When GeI2 (P-3m1) is measured, the formation enthalpy is -88.002 kJ/mol (298 K). At the vdW-DF-cx level, CdI2-type GeI2 (P-3m1) shows an energy of formation of -0.34 eV/atom.
At the at 1064 nm, r2SCAN carried to HSE06's gap by Miller's rule level, Rb2ZnTiO4 (No. 36) (wavelength: 1064) shows a phase-matched effective d at 1064 nm in the best direction of 2.34 pm/V, a phase-matched d²/n³ at 1064 nm of 1.14 pm²/V², a powder's d at 1064 nm of 1.93 pm/V and a largest d for like polarisations at 1064 nm of 3.34 pm/V.
At the r2SCAN+rVV10 level, NH4GeBr3 (R3) shows a density of 3.12 g/cm³, an energy above competing phases of 7 meV/atom and a cohesive energy of 3.10 eV/atom.
According to r2SCAN+rVV10, Ca2SnPBr5 (No. 156) has a density of 3.72 g/cm³ and a cohesive energy of 3.71 eV/atom.
According to optB86b-vdW, AuSiP (No. 160) has a volume of 20.3 Å³/atom.
At the r2SCAN, averaged at 300 K level, Si5H4 (Imm2) shows a mean hole mass of 0.39 mₑ.
At the vdW-DF-cx level, Sn2TaS2 (No. 166) shows a density of 7.39 g/cm³, an energy above competing phases of 49 meV/atom and a states at Fermi level of 0.44 per eV per atom.
According to r²SCAN, LiScB2C2 (No. 187) has an energy above competing phases of 64 meV/atom and a states at Fermi level of 0.18 per eV per atom.